ScRuIn (space group P-62m) by MS1 (remark: doubtful: it includes the strain energy of another functional's geometry) → formation energy -0.38 eV per atom
monoclinic Y₃Ag₃Al₇Ge (space group No. 8), closely spaced dopants by DFT-r2SCAN → shortest distance between the two Ge atoms 2.786 Å